Computed values

Au<sub>2</sub>V [P6/mmm, no. 191] was studied in r2SCAN (remark: not the ground state; doubtful), where its lowest q = 0 optical phonon frequency ν<sub>opt</sub> (minus sign if imaginary) equals 29.82 cm-1.